First-principles data

r²SCAN+rVV10 gives an unsupported 16-cation-layer (101) slab cleaved from ferroelectric o-ZrO<sub>2</sub> (Pca21) (polar axis c, bare, faces named by its polarization as cut) (remark: not checked against measurements; the film left that phase as it relaxed, and what it became depends on the search) an avg. O bond length (O CN = 2, positive polar face) of 2.03 angstrom, an average Bader charge of 2-fold coordinated O on the positive polar surface of -1.26 e, an avg. O bond length (O CN = 3, positive polar face) of 2.12 angstrom and an average Bader charge of 3-fold coordinated O on the positive polar surface of -1.32 e.
r²SCAN+rVV10 gives a free-standing (001) film of 6 cation layers cut from polar orthorhombic (Pca21) HfO2 (polar axis c, with 1 H2O taken up on each face and 1 × (H⁺ taken off on the positive face and H⁺ added on the negative face) per 26 Å² cell) (remark: not checked against measurements) an avg. O bond length (O CN = 2, positive polar face) of 1.99 angstrom, an average Bader charge of 2-fold coordinated O on the positive polar surface of -1.28 e, an avg. O bond length (O CN = 4, positive polar face) of 2.20 angstrom, an average Bader charge of 4-fold coordinated O on the positive polar surface of -1.36 e, a d<sub>avg</sub>(OH–cation) for 2-fold coordination at the positive polar surface of 2.23 angstrom and a Bader charge averaged over OH species bonded to 2 cations at the surface with positive bound charge of -0.70 e.